First-principles data

When an Al2 Mo1(11-20) slab (space group P6$_{2}$22, no. 180) is calculated with r²SCAN (remark: perhaps lowered by a distortion), the surface energy is 1.74 J/m^2.

When an Al3 Hf2 Zn1(11-23) slab (space group R-3m, no. 166) is calculated with r²SCAN, the surface energy is 1.95 J/m^2.

We ran r²SCAN on a Fe1 Ni5(101) slab (space group C2/m, no. 12) and found that its surface energy is 2.21 J/m^2.

When the (010) surface of Mn5Fe5Si6 (space group Amm2) is calculated with r²SCAN, the surface energy is 2.07 J/m^2.

We ran r²SCAN on the (210) surface of TiW2Re (space group F-43m) and found that its surface energy is 3.65 J/m^2.

When a La1 Li3 P2(01-12) slab (space group P-3m1, no. 164) is calculated with r²SCAN, the surface energy is 0.76 J/m^2.

We ran r²SCAN on a magnesium metaniobate(010) slab (space group P2$_{1}$/c, no. 14) and found that its surface energy is 1.07 J/m^2.

When a B2 La1 Pt8 Sr1(10-12) slab (space group P6/mmm, no. 191) is calculated with r²SCAN, the surface energy is 1.56 J/m^2.